Computed values

Formula  Symmetry  System  Method  Remark  Result
Al3CuNi2Y3  P-62m, #189  -  HSE06  -  theoretical band gap 0.00 eV
ScSbTe  P4/nmm, #129  keeping the ScSbSe lattice  HSE06  -  theoretical band gap 0.00 eV
RhK2CsCl6  R-3, #148  pressurized to 6 GPa  N12-SX  -  theoretical band gap 3.73 eV
Zn4SnSe5  Imm2, #44  +1% equibiaxial strain in (001)  DD-RSH-CAM  -  theoretical smallest direct gap 1.894 eV
Ti3VSi2Ge2  Pmmm, #47  -  PBEsol  -  density of states within about 0.2 eV of the Fermi level 0.666 states/eV per atom
VWS3Te  P3m1, #156  -  LDA  doubtful: it includes the strain energy of another functional's geometry  formation energy -0.76 eV per atom
RbHBrI  Pm, #6  -  PBEsol  without LO-TO splitting  highest zone-center phonon 1422 cm⁻¹
BiSbV2O8  P2, #3  +3% equibiaxial strain in (100)  BEEF-vdW  -  energy relative to the unstrained cell 2.709 meV/atom; mean in-plane stress, positive in tension 1.106 GPa